First-principles data

With r²SCAN, we obtain for BaAs2O6 (space group P63/mcm) a mean Bader basin volume (Ba) of 25.6 Å³, a mean Bader basin volume (As) of 6.0 Å³ and a mean Bader basin volume (O) of 14.0 Å³.

With r2SCAN+rVV10, we obtain for NpU2Cs3Se9 (space group P-3m1) a states at the Fermi level per eV per atom of its element (U 6d) of 0.007, a states at the Fermi level per eV per atom of its element (U 5f) of 0.18, a states at the Fermi level per eV per atom of its element (Np 6d) of 0.015, a states at the Fermi level per eV per atom of its element (Np 5f) of 0.58 and a states at the Fermi level per eV per atom of its element (Se 4p) of 0.44.